DFT results

gaseous F by ωB97M-V//ωB97X-D3(BJ) -> lowest-energy spin multiplicity 2
gaseous MoCl2I3 by ωB97M-V//ωB97X-D3(BJ) -> lowest-energy spin multiplicity 2
gaseous Fe(C6H6)(C4H6)⁺, cation of: (benzene)(butadiene)iron by ωB97M-V//ωB97X-D3(BJ) -> multiplicity of the most stable spin state 2
gaseous Ni(dmae)2⁺, cation of: bis(2-dimethylaminoethoxo)nickel by ωB97M-V//ωB97X-D3(BJ) -> multiplicity of the most stable spin state 2
gaseous Cu(NH3)⁻, in loosely held pieces, anion of: amminecopper by ωB97M-V//ωB97X-D3(BJ) -> multiplicity of the most stable spin state 1
gaseous V(SMe)4⁻, anion of: tetrakis(methanethiolato)vanadium by ωB97M-V//ωB97X-D3(BJ) -> multiplicity of the most stable spin state 3
gaseous Mo(CH3CH(CH3)O)(N(CH3)2)3 by ωB97M-V//ωB97X-D3(BJ) -> lowest-energy spin multiplicity 1
gaseous RhO(CH2CHCH2)(CO)2 by ωB97M-V//ωB97X-D3(BJ) (remark: a species has a lower, rearranged form) -> lowest-energy spin multiplicity 1
gaseous W(NH2)4Cl by ωB97M-V//ωB97X-D3(BJ) -> lowest-energy spin multiplicity 2